DFT results

| Compound | System | Functional | Remark | C-O separation at the saddle point for the dissociating bond [angstrom] | Modulus of the imaginary harmonic frequency of the transition structure on a rigid slab [1/cm] | net QTAIM charge on the adsorbate in the transition state [e] | Zero-point energy correction to the forward activation energy [eV] |
|---|---|---|---|---|---|---|---|
| reaction CH₃C(O)CHC(CH₂)O* → CH₃C(O)CHCCH₂* + O* on Si-terminated IrSi(011) (axes b < a < c) precovered with 15.3 Si per nm² | 1.57 nm² cell | rev-vdW-DF2 | the barrier may be too high, as the path starts above the reactants' lowest state; the surface itself rearranges; the layer is metastable | 1.67 | 125 | -2.89 | -0.05 |
| breakdown of CHOH already adsorbed on rhodium (100) into CH* and OH* | - | rev-vdW-DF2 | - | 1.88 | 387 | -0.44 | -0.06 |